Computed values

With TASK, we obtain for boron substituting for silicon near the interface of amorphous SiO₂ on amorphous InGaZnO₄, model 2 (3.0 Å from interface 1 on the amorphous SiO₂ side) (remark: one site in one model; includes a wider rearrangement of the stack; the same calculation in HSE06 missed its lab check) an E_t − E_v (0/-1), a-InGaZnO₄ of 0.14 eV.